Crystal & Symmetry & Method & Result \\
\hline
Ta2Cr3Cu & P63/mmc, no. 194 & r²SCAN & absorptive part of the interband relative permittivity at 3 eV 20; absorptive part of the interband relative permittivity at 5 eV 12 \\
Ni5CuSb2 & I4/mmm, no. 139 & r²SCAN & absorptive part of the interband relative permittivity at 0.5 eV 38; absorptive part of the interband relative permittivity at 0.75 eV 30; absorptive part of the interband relative permittivity at 1 eV 29; absorptive part of the interband relative permittivity at 1.25 eV 38; absorptive part of the interband relative permittivity at 1.5 eV 29; absorptive part of the interband relative permittivity at 2 eV 15 \\
Co2Pt & I4/mmm, no. 139 & r²SCAN & absorptive part of the interband relative permittivity at 3 eV 12; absorptive part of the interband relative permittivity at 5 eV 5.6 \\
BaCaMg2Au4 & R-3m, no. 166 & r²SCAN & absorptive part of the interband relative permittivity at 0.5 eV 67; absorptive part of the interband relative permittivity at 0.75 eV 38; absorptive part of the interband relative permittivity at 1 eV 19; absorptive part of the interband relative permittivity at 1.25 eV 16; absorptive part of the interband relative permittivity at 1.5 eV 13; absorptive part of the interband relative permittivity at 2 eV 9.8 \\
Ca2Pt3Ge5 & Ibam & r²SCAN & absorptive part of the interband relative permittivity at 3 eV 12; absorptive part of the interband relative permittivity at 5 eV 8.3 \\
Cu3Zn3Ga & Cmmm, no. 65 & r²SCAN & absorptive part of the interband relative permittivity at 3 eV 12; absorptive part of the interband relative permittivity at 5 eV 5.8 \\
La3TeS2 & P-3m1 & r²SCAN+rVV10 & absorptive part of the interband relative permittivity at 3 eV 3.4; absorptive part of the interband relative permittivity at 5 eV 6.7 \\
BaPd5Ga2 & Immm, no. 71 & r²SCAN & absorptive part of the interband relative permittivity at 0.5 eV 35; absorptive part of the interband relative permittivity at 0.75 eV 33; absorptive part of the interband relative permittivity at 1 eV 25; absorptive part of the interband relative permittivity at 1.25 eV 24; absorptive part of the interband relative permittivity at 1.5 eV 22; absorptive part of the interband relative permittivity at 2 eV 22 \\
zirconium ditelluride & P63mc, no. 186 & r²SCAN+rVV10 & absorptive part of the interband relative permittivity at 0.5 eV 0.07; absorptive part of the interband relative permittivity at 0.75 eV 3.8; absorptive part of the interband relative permittivity at 1 eV 13; absorptive part of the interband relative permittivity at 1.25 eV 26; absorptive part of the interband relative permittivity at 1.5 eV 26; absorptive part of the interband relative permittivity at 2 eV 7.0 \\
Ti5VPd4 & P4/mmm, no. 123 & r²SCAN & absorptive part of the interband relative permittivity at 0.5 eV 123; absorptive part of the interband relative permittivity at 0.75 eV 60; absorptive part of the interband relative permittivity at 1 eV 47; absorptive part of the interband relative permittivity at 1.25 eV 31; absorptive part of the interband relative permittivity at 1.5 eV 24; absorptive part of the interband relative permittivity at 2 eV 16 \\
Zr3Rh2Cu & P4/mmm, no. 123 & r²SCAN & absorptive part of the interband relative permittivity at 0.5 eV 97; absorptive part of the interband relative permittivity at 0.75 eV 63; absorptive part of the interband relative permittivity at 1 eV 48; absorptive part of the interband relative permittivity at 1.25 eV 37; absorptive part of the interband relative permittivity at 1.5 eV 19; absorptive part of the interband relative permittivity at 2 eV 13 \\
Sn3SeS2 & C2/c, no. 15 & r²SCAN+rVV10 & absorptive part of the interband relative permittivity at 3 eV 21; absorptive part of the interband relative permittivity at 5 eV 5.7 \\